Within HSE06+D3(BJ), TiHfS3Se [#6] (fixed HfZrS3Se cell) is found to have a computed band gap of 0.92 eV.

Within r2SCAN meta-GGA, MgVBr6 [R-3] (-3% biaxial strain in the (0001) plane) is found to have a density of states within about 0.2 eV of the Fermi level of 0.504 states/eV per atom, a spin polarisation near the Fermi level of 99.81 %, a largest spin moment on one atom of 1.401 μB, an energy relative to the unstrained cell of 8.871 meV/atom and a mean in-plane stress, positive in tension of -1.940 GPa.

AlAg2NaCl6 [#146] was studied in HSE06 hybrid DFT, where its computed band gap equals 4.41 eV.

rhombohedral graphite (C) [R-3m] (+1.5% uniaxial strain along [11-20]) was studied in HSEsol, where its computed band gap equals 0.00 eV. As measured, unstrained C (diamond) has a band gap of 5.47 eV (near room temperature).

Cu3HfZr2 [#123] was studied in HSEsol (remark: doubtful: the cells may be in different spin or electronic states, so their differences needn't come from the stated change), where its density of states within about 0.2 eV of the Fermi level equals 0.961 states/eV per atom.

CoAg6 [R-3m] was studied in EAM (force field) (remark: without LO-TO splitting), where its highest zone-center phonon frequency equals 225 cm⁻¹.

KScTe2 [R-3m] (on the lattice of RbScTe2) was studied in PET-OMat-S (machine-learned potential), where its shear modulus (Hill average) equals 15.52 GPa, its Young's modulus (Hill average) equals 38.07 GPa, its elastic constant C11 equals 49.26 GPa, its elastic constant C12 equals 11.77 GPa, its elastic constant C13 equals 10.97 GPa and its elastic constant C33 equals 43.20 GPa.

Within GGA-PBEsol, RhIrGe4 [#123] is found to have a density of states within about 0.2 eV of the Fermi level of 0.418 states/eV per atom.

Sn3NiFe2 [#65] was studied in vdW-DF-cx, where its volume equals 17.4 Å³ per atom.

Within DFT-LDA, Ta2NbMo3 [R-3m] is found to have a formation energy of 0.06 eV per atom.

Within SevenNet-l3i5 (machine-learned potential), Ag2PdF5 [#12] is found to have a volume of 15.2 Å³ per atom.

Rh2CrGe [#139] was studied in MACE-MPA-0 (machine-learned potential), where its shear modulus (Hill average) equals 78.28 GPa, its Young's modulus (Hill average) equals 208.6 GPa, its highest zone-centre vibration of the computed cell equals 264.0 cm⁻¹, its Poisson's ratio (Hill average) equals 0.332, its longitudinal speed of sound in a polycrystal equals 5.604 km/s and its transverse speed of sound in a polycrystal equals 2.809 km/s.

MoW3Se4Te4 [#6] (ε_biax = -3% in the (001) plane) was studied in r²SCAN+rVV10, where its density of states within about 0.4 eV of the Fermi level equals 0.262 states/eV per atom.

Within GGA-PBEsol, Au6PdMg [#139] (-2.4% biaxial strain parallel to (001), zero out-of-plane strain) (remark: doubtful) is found to have an energy relative to the unstrained cell of 21.85 meV/atom.

Within SCAN, CuCoAs [#129] is found to have a computed band gap of 0.00 eV.

K2TeBrCl5 [#107] (uniaxial strain ε = +1.2% along [100]) was studied in r2SCAN meta-GGA, where its lattice constant c equals 10.35 Å, its density equals 2.809 g/cm³, its mean distance to the nearest neighbour equals 2.797 Å, its shortest distance from Br to its first shell of neighbours equals 2.691 Å, its longest distance from Br to its first shell of neighbours equals 2.691 Å and its mean transverse strain equals -0.327 %.